Calculated properties

vdW-DF-C09 predicts that the (100) surface of CoPt2Cu [I4/mmm] (3.8 Å film) has a theoretical VBM–CBM gap of 0.00 eV.

r2SCAN+D3(BJ)-ATM gives a (100) film of Ta6Nb (about 10 Å thick ({210} on the underlying cubic axes), with Hf for the outermost Ta) a theoretical VBM–CBM gap of 0.00 eV.

HSEsol predicts that a (101) film of RhNb (approximately 11 Å thick, with Ta on the outermost Nb sites) has a theoretical VBM–CBM gap of 0.00 eV.

HISS predicts that BaLi4As2(11-20) surface [R-3m, rhombohedral] (11.1-Å-thick slab) has a theoretical VBM–CBM gap of 1.67 eV.

DFT-PBEsol predicts that a (101) film of Mn3N2 (approximately 11 Å thick, with Co on the outermost Mn sites) (remark: doubtful) has a theoretical VBM–CBM gap of 0.00 eV.

HSE06+D3 gives a sheet of TiZr2Se6 [P-31m, trigonal] (number of layers: 1) a theoretical VBM–CBM gap of 0.84 eV.

DFT-r2SCAN gives InYI6 [C2, monoclinic] a theoretical VBM–CBM gap of 2.06 eV.

DFT-HSE06 gives Nb3N2(10-11) surface [R-3c, rhombohedral] (4.3-Å-thick slab) a theoretical VBM–CBM gap of 0.00 eV.

DFT-HSE06 predicts that Pt3Fe2VTi6N3 [C2/m, monoclinic] has a theoretical VBM–CBM gap of 0.00 eV.

DFT-HSE06 predicts that Ga2In3As2Sb3 [C2, monoclinic] has a theoretical VBM–CBM gap of 0.44 eV.

DFT-HSE06 predicts that SnFe5 [C2/m, monoclinic] has a theoretical VBM–CBM gap of 0.00 eV.

HISS predicts that α-OsP4(010) surface (14.0-Å-thick slab) has a theoretical VBM–CBM gap of 1.32 eV. Experimentally, bulk OsP4 (r, CdP4 type, P21/c) has a band gap of 0.4 eV (powder, 300 to 500 K, thermal gap, twice the resistivity activation energy, resistivity vs temperature).

HSE12s+SOC predicts that the (001) surface of alpha-Rb2Te [Pnma] (10.9 Å film) has a theoretical VBM–CBM gap of 2.07 eV. Experiment gives bulk Rb2Te (phase not stated) a band gap of 3.3 eV.

DFT-HSE06 predicts that NiCo2Fe(11-20) surface [R3m, rhombohedral] (6.2-Å-thick slab) has a theoretical VBM–CBM gap of 0.00 eV.

HSE12s predicts that the (11-20) surface of ZrV3C4 [R-3m] (4.5 Å film) has a theoretical VBM–CBM gap of 0.00 eV.

DFT-r2SCAN gives FeHfGe(001) surface [I4/mmm, tetragonal] (13.1-Å-thick slab) a theoretical VBM–CBM gap of 0.00 eV.